formula & space group & case & theory & calculated largest gap near E$_F$ [eV] & calculated highest occupied to lowest unoccupied eigenvalue gap [eV] & measured \\
\hline
CsRb2IrO4 & I-4m2 & S substituting for O, 1 in 16 & GW (G0W0 from r²SCAN) & 2.021 & 2.021 & - \\
strontium aluminum oxide SrAl$_4$O$_7$ & C2/c, No. 15 & substitutional hafnium on the strontium site (Hf$_{\mathrm{Sr}}$), on 1 of 4 sublattice sites & hybrid DFT (HSE06) & 4.135 & 0.000 & SrAl4O7 (C2/c): optical gap = 5.11 eV (powder, doped with 15% Dy3+, combustion synthesis, UV absorption) \\
sodium strontium vanadium fluoride NaSrVF$_6$ & P312, No. 149 & neutral vanadium interstitial, 27-atom simulation cell & DFT (r2SCAN) & 1.815 & 0.000 & - \\
Hg2ZnSeTe2 & P3m1 & neutral Se vacancy, 24-atom cell & hybrid DFT (HSE06) & 0.720 & 0.720 & - \\